Compound & Symmetry & Functional & Remark & E$_f$ [eV/atom] & experiment \\
\hline
Zr3Si4C7 & R3m & AM05 & doubtful: it includes the strain energy of another functional's geometry & -0.02 & - \\
Na$_3$SbTe$_3$ & R3m & DFT-PBEsol & - & -0.56 & - \\
intermetallic RuPtCuAl$_3$ & I4/mmm & optB86b-vdW & doubtful: it includes the strain energy of another functional's geometry & -0.66 & - \\
intermetallic YPt$_2$Ga$_3$ & P6/mmm & optB88-vdW & doubtful: it includes the strain energy of another functional's geometry & -0.74 & - \\
Ti$_3$CoPt$_2$Ge$_3$ (titanium cobalt platinum germanide) & R32 & DFT-r2SCAN & - & -0.69 & - \\
Cs$_2$Pt (caesium platinide) & Fm$\bar{3}$m & RPA@r2SCAN & - & -0.13 & - \\
ordered Mg$_{0.25}$Cd$_{0.75}$Se & P$\bar{4}$3m & DFT-PBEsol & - & -0.72 & - \\
Rb2Pb2S3 & C2/m & DFT-HSE06 & - & -0.78 & - \\
intermetallic TiTaCu$_2$ & Fm$\bar{3}$m & DFT-PBEsol & - & 0.08 & - \\
MgHg$_6$Se$_5$Te$_2$ & R3m & DFT-HSE06 & - & -0.42 & - \\
MgCdHgS$_3$ (magnesium cadmium mercury sulfide) & Cm & DFT-PBEsol & - & -0.75 & - \\
BeZn$_4$S$_5$ (beryllium zinc sulfide) & R3m & DFT-HSE06 & doubtful: it includes the strain energy of another functional's geometry & -0.95 & - \\
Pb$_2$Ga$_2$O$_5$ (lead gallium oxide) & Ima2 & MACE-MPA-0+D3(BJ) (machine-learned potential) & - & -1.63 & - \\
MgZnTiSnO$_6$ & R3 & DFT-r2SCAN & - & -2.46 & - \\
SrCaLi2Sn2 & P-3m1 & DFT (LDA) & doubtful: it includes the strain energy of another functional's geometry & -0.58 & - \\
B5N4As & Imm2 & DFT-r2SCAN & - & -0.58 & - \\
TiTe2 & Fd-3m & rSCAN & doubtful: it includes the strain energy of another functional's geometry & -0.80 & TiTe2 (P-3m1): formation enthalpy = -50.9 kcal/mol \\
intermetallic Mn$_3$CoSn$_8$ & P422 & BEEF-vdW & doubtful & 0.03 & - \\
Ba2AuAs & R-3m & WC & - & -0.86 & - \\
Sr2Ni2GaGe & P4mm & DFT-HSE06 & - & -0.39 & - \\
intermetallic Ca$_4$Pd$_4$ZnAg & C2/m & DFT-r2SCAN & - & -0.66 & - \\
Ba$_2$TiSnO$_6$ (barium titanium tin oxide) & Fm$\bar{3}$m & mBEEF & - & -2.93 & - \\
HfSn$_2$GeO$_8$ & Cmm2 & DFT-PBEsol & - & -2.20 & - \\
KRhS$_2$ (potassium rhodium sulfide) & R$\bar{3}$m & MS2 & doubtful: it includes the strain energy of another functional's geometry & -0.88 & - \\